| formula | space group | method | a-axis lattice constant [Å] | lattice constant c [Å] |
|---|---|---|---|---|
| tetragonal Ga2S2Te | No. 109 | DFT (r2SCAN) | 7.138 | 10.23 |